Calculated properties

CuAlP2S6 monolayer, CuInP2S6 structure type, polar-start relaxation, P pointing up by r2SCAN+rVV10 (remark: not checked against measurements; another form is lower than the polar one) → valence-band maximum (VBM) at K vs. vacuum above the slab -5.902 eV, E_CBM(Γ) − E_vac (top side) -3.252 eV